1. CaTaN2 (R-3m, rhombohedral): WC density of states within about 0.2 eV of the Fermi level 0.318 states/eV per atom, mean Fermi velocity 6.006 10⁵ m/s
2. MnAg2AuS4 (I-42m): SCAN+rVV10 density of states within about 0.2 eV of the Fermi level 0.488 states/eV per atom, spin polarisation near the Fermi level 50.67 %, largest spin moment on one atom 3.166 μB
3. Ta2Co (I4/mcm, tetragonal), biaxial ε∥ = -3%, (001) plane: BEEF-vdW density of states within about 0.2 eV of the Fermi level 0.846 states/eV per atom, energy relative to the unstrained cell 39.83 meV/atom, mean in-plane stress, positive in tension -13.94 GPa
4. RuNiCu (I4mm, tetragonal): PBEsol density of states within about 0.2 eV of the Fermi level 1.234 states/eV per atom, mean Fermi velocity 2.835 10⁵ m/s, shear modulus (Hill average) 94.91 GPa, Young's modulus (Hill average) 250.6 GPa, elastic constant C11 356.9 GPa, elastic constant C12 170.1 GPa
5. cubic Laves phase NbCo2, biaxial ε∥ = +2%, (001) plane: r2SCAN density of states within about 0.2 eV of the Fermi level 1.533 states/eV per atom, energy relative to the unstrained cell 12.57 meV/atom, mean in-plane stress, positive in tension 7.701 GPa
6. NbPd4 (I4/m, tetragonal), -1.5% (001) biaxial strain, out-of-plane dimension fixed: HSE06 density of states within about 0.2 eV of the Fermi level 0.518 states/eV per atom, energy relative to the unstrained cell 9.222 meV/atom, mean in-plane stress, positive in tension -6.852 GPa
7. ordered Hf2In0.5Al0.5 (P-6m2, hexagonal): r2SCAN density of states within about 0.2 eV of the Fermi level 0.901 states/eV per atom
8. FeCo2Pb (Fm-3m, cubic): PBEsol density of states within about 0.2 eV of the Fermi level 1.329 states/eV per atom, mean Fermi velocity 1.807 10⁵ m/s, spin polarisation near the Fermi level -72.24 %, shear modulus (Hill average) 34.04 GPa, Young's modulus (Hill average) 95.41 GPa, elastic constant C11 183.7 GPa
9. Ti5Mo (P-1, triclinic): r2SCAN density of states within about 0.2 eV of the Fermi level 1.125 states/eV per atom
10. Sn2PbSi5 (Cmm2, orthorhombic): MS0 density of states within about 0.2 eV of the Fermi level 0.021 states/eV per atom
11. ordered InAs0.25P0.75 (Pm-3m, cubic): r2SCAN density of states within about 0.2 eV of the Fermi level 0.572 states/eV per atom
12. SnCdSeTe (P4mm, tetragonal): LDA density of states within about 0.2 eV of the Fermi level 0.231 states/eV per atom, mean Fermi velocity 6.017 10⁵ m/s, shear modulus (Hill average) 22.71 GPa, Young's modulus (Hill average) 60.26 GPa, Poisson's ratio (Hill average) 0.327, longitudinal speed of sound in a polycrystal 3.561 km/s
13. La2Ge2Se (R-3m, rhombohedral), [0001], [11-20] shear strain component = +1.5%: r²SCAN+SOC density of states within about 0.2 eV of the Fermi level 0.349 states/eV per atom
14. Pt3Mg2Cu (P-3m1): HSE06 density of states within about 0.2 eV of the Fermi level 0.357 states/eV per atom
15. AuCuZn (P3m1, trigonal): r²SCAN-L density of states within about 0.2 eV of the Fermi level 0.284 states/eV per atom, mean Fermi velocity 11.21 10⁵ m/s
16. MoNi3 (P6_3/mmc, hexagonal): r2SCAN density of states within about 0.2 eV of the Fermi level 0.965 states/eV per atom
17. WMnAl (I4mm, tetragonal), constrained to the CrMnAl lattice: WC density of states within about 0.2 eV of the Fermi level 0.397 states/eV per atom, mean Fermi velocity 3.787 10⁵ m/s
18. CaIrCuSi2 (I-4m2, tetragonal): r2SCAN density of states within about 0.2 eV of the Fermi level 0.396 states/eV per atom, Drude plasma energy (mean over directions) 5.166 eV, Drude plasma energy (in the basal plane) 5.326 eV, Drude plasma energy (along c) 4.832 eV, resistivity times mean free path, ρλ (mean over directions) 12.58 10⁻¹⁶ Ω m², resistivity times mean free path, ρλ (in the basal plane) 11.89 10⁻¹⁶ Ω m²
19. In4Sn (C2/m, monoclinic), biaxial ε∥ = -1.5%, (001) plane: HSE06 density of states within about 0.2 eV of the Fermi level 0.417 states/eV per atom, mean in-plane stress, positive in tension -1.690 GPa
20. NbSiP (P4/nmm, tetragonal): HSE06 density of states within about 0.2 eV of the Fermi level 0.185 states/eV per atom
21. Ca3La2 (R-3m, rhombohedral), at 6 gigapascals: HSE06 density of states within about 0.2 eV of the Fermi level 0.868 states/eV per atom
22. CoNi5 (P4/mmm): optB88-vdW density of states within about 0.2 eV of the Fermi level 1.428 states/eV per atom, spin polarisation near the Fermi level -76.23 %, largest spin moment on one atom 1.675 μB
23. ZrRuPdGa (I-4m2): rSCAN density of states within about 0.2 eV of the Fermi level 0.286 states/eV per atom, mean Fermi velocity 6.588 10⁵ m/s
24. rock-salt TiN (Fm-3m), +1% biaxial strain in the (111) plane: HSE06 density of states within about 0.2 eV of the Fermi level 0.327 states/eV per atom, mean Fermi velocity 9.072 10⁵ m/s, energy relative to the unstrained cell 3.730 meV/atom, mean in-plane stress, positive in tension 6.185 GPa
25. AgIn2 (P63/mmc): r2SCAN density of states within about 0.2 eV of the Fermi level 0.336 states/eV per atom, Drude plasma energy (mean over directions) 7.168 eV, Drude plasma energy (in the basal plane) 7.644 eV, Drude plasma energy (along c) 6.107 eV, resistivity times mean free path, ρλ (mean over directions) 11.78 10⁻¹⁶ Ω m², resistivity times mean free path, ρλ (in the basal plane) 10.75 10⁻¹⁶ Ω m²
26. MAX-phase Zr2InN, ε_[0001] = -0.75%, uniaxial: WC density of states within about 0.2 eV of the Fermi level 0.420 states/eV per atom
27. Ir5Pt (Cmmm), +2% biaxial strain in the (001) plane: PBEsol density of states within about 0.2 eV of the Fermi level 1.036 states/eV per atom, energy relative to the unstrained cell 20.88 meV/atom, mean in-plane stress, positive in tension 11.23 GPa
28. Ba3Y (Cmmm): PBEsol density of states within about 0.2 eV of the Fermi level 1.217 states/eV per atom, mean Fermi velocity 2.511 10⁵ m/s, Drude plasma energy (mean over directions) 2.296 eV, resistivity times mean free path, ρλ (mean over directions) 34.00 10⁻¹⁶ Ω m²
29. Ti3InN (Cmmm): PBEsol density of states within about 0.2 eV of the Fermi level 0.720 states/eV per atom, shear modulus (Hill average) 66.43 GPa, Young's modulus (Hill average) 171.9 GPa, Poisson's ratio (Hill average) 0.294, longitudinal speed of sound in a polycrystal 6.129 km/s, transverse speed of sound in a polycrystal 3.309 km/s
30. CdCu (P-6m2, hexagonal), constrained to the AuCu lattice: mBEEF density of states within about 0.2 eV of the Fermi level 0.283 states/eV per atom, mean Fermi velocity 12.14 10⁵ m/s
31. CaAlNbIr2 (I-4m2, tetragonal): revTPSS density of states within about 0.2 eV of the Fermi level 0.763 states/eV per atom
32. Sc3SnO (Pm-3m, cubic): PBEsol density of states within about 0.2 eV of the Fermi level 0.950 states/eV per atom, shear modulus (Hill average) 38.33 GPa, Young's modulus (Hill average) 103.0 GPa, elastic constant C11 145.3 GPa, elastic constant C12 91.53 GPa, elastic constant C44 48.63 GPa